First-principles data

When VCrRu₂ [P4/mmm, No. 123] is calculated with BEEF-vdW (remark: doubtful: the cell and its end members may not have kept one structure), the mixing enthalpy with respect to Pm3̄m VRu and Pm3̄m CrRu is -36.81 meV atom⁻¹.